Computed values

monoclinic Al4Ga2Be2O11(100) slab [C2/c] by r²SCAN -> surface energy per unit area 1.60 J m⁻²
rhombohedral NaSbN2 [R-3m] by r2SCAN+rVV10 -> net magnetic moment μ 0.00 Bohr magnetons per atom
tetragonal Lu3SeS [P4/nmm] by r2SCAN+D4 -> volumetric mass density 9.26 g/cm³, energy relative to competing phases 46 meV per atom, DOS at EF 0.39 per eV per atom
cubic Sc4C3 [I-43d] by HSE -> theoretical min. direct gap 0.97 eV